Calculated properties

| formula | case | theory | remark | mean energy of the third-lowest majority-spin Ti d level in the conduction band (above the valence band edge) [eV] | bottom of the third-lowest majority-spin Ti d level in the conduction band (above the valence band edge) [eV] | top of the third-lowest majority-spin Ti d level in the conduction band (above the valence band edge) [eV] | filling of the third-lowest majority-spin Ti d level in the conduction band [%] | share on Ti of the third-lowest majority-spin Ti d level in the conduction band [%] |
|---|---|---|---|---|---|---|---|---|
| heavily doped InGaZnO4 (R3m) in which 3.1×10²¹ titanium atoms per cm³ replace 25% of the indium atoms | non-SOC calculation, crystal with distinct Ga and Zn layers, ordered array of charge-neutral dopants, undoped lattice constants from r2SCAN | DFT-r2SCAN | not checked against measurements; dopant states pin the Fermi level, so the carrier count is an estimate | 3.59 | 3.44 | 3.71 | 0.0 | 83 |